compound  space group  system  method  result  observed
Nb2Sn2S5Se3  Cm, #8  -  rev-vdW-DF2  unit-cell parameter a 24.34 angstrom; length of lattice vector b 3.600 angstrom; c 6.640 angstrom; mass density 4.843 g/cc; average nearest-neighbour interatomic distance 2.519 angstrom; angle between the a and c axes of the conventional cell 104.8 °  -
SnP2O7  P-1, #2  oxygen-site fluorine (FO) (site 5 of 7), 1 out of 28  PBE  unit-cell parameter a 5.206 angstrom; length of lattice vector b 6.936 angstrom; c 8.657 angstrom; mean dopant–nearest-neighbour distance 1.560 angstrom; change in cell volume per atom 2.813 %  -
Zr4Co7Ge6  Im-3m  Hf substituting for Zr, 1 in 8  PBE  unit-cell parameter a 7.877 angstrom; ⟨d⟩ from the doped site to its 12 NNs 2.804 angstrom; change in cell volume per atom -0.165 %  -
NiAl3  R-3m  -  PBEsol  unit-cell parameter a 2.824 angstrom; c 24.61 angstrom; mass density 4.091 g/cc; average nearest-neighbour interatomic distance 2.534 angstrom; shortest interatomic distance 2.444 angstrom  NiAl3 (ε, Pnma): density 3.95 g/cm³
GeSb2Se2Te2  R3m, #160  -  rev-vdW-DF2  unit-cell parameter a 4.160 angstrom; c 39.95 angstrom; mass density 6.068 g/cc; average nearest-neighbour interatomic distance 2.878 angstrom; average layer-to-layer distance 13.32 angstrom  -
Sn4GeSeTe4  Cm, #8  -  PBEsol  unit-cell parameter a 7.519 angstrom; length of lattice vector b 4.340 angstrom; c 18.02 angstrom  -
GaAlAs2  C2, #5  -  PBE  unit-cell parameter a 12.87 angstrom; length of lattice vector b 5.747 angstrom; c 8.140 angstrom; angle between the a and c axes of the conventional cell 108.5 °  -
In2GaAlSb4  Cm, #8  -  r2SCAN  unit-cell parameter a 14.87 angstrom; length of lattice vector b 4.490 angstrom; c 7.787 angstrom; mass density 5.273 g/cc; average nearest-neighbour interatomic distance 2.706 angstrom; angle between the a and c axes of the conventional cell 99.93 °  -
InGa2Al3N6  Cm, #8  -  PBEsol  unit-cell parameter a 5.551 angstrom; length of lattice vector b 9.602 angstrom; c 5.170 angstrom; mass density 5.052 g/cc; average nearest-neighbour interatomic distance 1.920 angstrom; angle between the a and c axes of the conventional cell 90.05 °  -
InGaSSe  P3m1  Sb substituting for S (next to 3 Ga), 12.5% Sb  PBE+D3(BJ)  unit-cell parameter a 3.857 angstrom; c 16.05 angstrom; ⟨d⟩ from the doped site to its 3 NNs 2.605 angstrom; change in cell volume per atom 2.366 %  -
GeSb2Te4  R3m, #160  -  r2SCAN+rVV10  unit-cell parameter a 4.247 angstrom; c 42.01 angstrom  -
TiPtNiAl3  Amm2, #38  titanium-site magnesium (MgTi), 25% Mg-doped  PBEsol  unit-cell parameter a 3.640 angstrom; length of lattice vector b 3.934 angstrom; c 11.76 angstrom; ⟨d⟩ from the doped site to its 12 NNs 2.747 angstrom; change in cell volume per atom 0.655 %  -
Ti6C5N  C2/m, #12  -  LDA  unit-cell parameter a 5.201 angstrom; length of lattice vector b 9.002 angstrom; c 5.203 angstrom  -
MgZn3O4  P3m1  N substituting for O (site 4 of 4), 6.25% N  PBEsol  unit-cell parameter a 3.236 angstrom; c 10.40 angstrom; ⟨d⟩ from the doped site to its 4 NNs 1.932 angstrom; change in cell volume per atom -0.164 %  -
IrSeTe  R3  P substituting for Te (site 2 of 2), 1 in 8  PBE  unit-cell parameter a 8.827 angstrom; c 10.98 angstrom; ⟨d⟩ from the doped site to its 4 NNs 2.448 angstrom; change in cell volume per atom -2.222 %  -
rock-salt BaS  -  -  PBEsol  unit-cell parameter a 6.349 angstrom; mass density 4.396 g/cc; average nearest-neighbour interatomic distance 3.175 angstrom; shortest interatomic distance 3.175 angstrom  a = 6.388 Å (NaCl type, 294 K), density 4.25 g/cm³ (given as specific gravity)
B2AlAsSb2  P3m1, #156  -  PBEsol  unit-cell parameter a 3.795 angstrom; c 9.467 angstrom  -
gamma-Sn3N4  -  -  PBE  unit-cell parameter a 9.136 angstrom  a = 9.037 Å (γ, spinel)
AgCuAl3  P3m1, #156  -  PBE  unit-cell parameter a 4.256 angstrom; c 5.272 angstrom; mass density 5.066 g/cc; average nearest-neighbour interatomic distance 2.528 angstrom; shortest interatomic distance 2.484 angstrom  -
RhCo  P-6m2, #187  -  PBEsol  unit-cell parameter a 2.617 angstrom; c 4.135 angstrom; mass density 10.96 g/cc; average nearest-neighbour interatomic distance 2.561 angstrom; shortest interatomic distance 2.561 angstrom  -
WRuO4  Cmmm, #65  oxygen-site nitrogen (NO) (next to 2 Ru and 1 W), 12.5% N doping, -2% biaxial strain in the (010) plane ({110} in the parent tetragonal cell)  PBE  unit-cell parameter a 6.681 angstrom; length of lattice vector b 6.961 angstrom; c 2.774 angstrom; ⟨d⟩ from the doped site to its 3 NNs 1.902 angstrom; change in cell volume per atom -0.033 %  -
Ba3ZrTi2O9  P-3m1  -  PBEsol  unit-cell parameter a 5.710 angstrom; c 7.003 angstrom; mass density 6.239 g/cc; average nearest-neighbour interatomic distance 2.155 angstrom; mean Ba–neighbor distance (12 nearest neighbors) 2.857 angstrom  -
Fe2OSe  Cmmm  -  PBEsol  unit-cell parameter a 5.423 angstrom; length of lattice vector b 5.439 angstrom; c 3.574 angstrom  -
YSc2N3  Pmmm  Se substituting for N (site 2 of 4), 1 in 12  PBEsol  unit-cell parameter a 3.280 angstrom; length of lattice vector b 4.741 angstrom; c 9.962 angstrom; ⟨d⟩ from the doped site to its 6 NNs 2.560 angstrom; change in cell volume per atom 5.437 %  -